First-principles data

compound	case	theory	remark	result
clean Ta(110) surface	surface Ta atom (bonded to 10 Ta, and to 2 Si of the adsorbate; 0.1 Å below the adsorbate-free surface's top heavy atom) beside reacted Si2Cl6 (split into ClSi (on Ta), 5 × Cl (on Ta) and Si (on Ta)), coverage 0.81 per nm²	PBEsol ΔSCF on r²SCAN+rVV10 geometries	its lab check passed, but had no case like this; other products may be lower	core-level Ta 4f7/2 binding energy (from the Fermi level, calibrated to one measured line) 21.43 eV; core-level Ta 4f7/2 binding-energy shift (relative to the substrate's own line) -0.13 eV
TaN(100) (cubic, clean, distorted)	surface Ta atom (bonded to H and 5 N; 0.6 Å below the adsorbate-free surface's top heavy atom; one of 3 alike) beside reacted SiH3Cl (split into SiH2 (on N and Ta), H (on Ta) and Cl (on Ta)), coverage 0.65 per nm²	RPBE ΔSCF on r²SCAN+rVV10 geometries	its lab check passed, but had no case like this; the thin slab distorts; the surface is metastable, as it has a lower form; the slab is probably too thin, so it may be 0.4 eV off; its calibration, in a metal, may not carry over; other products may be lower	core-level Ta 4f7/2 binding energy (from the Fermi level, calibrated to one measured line) 23.60 eV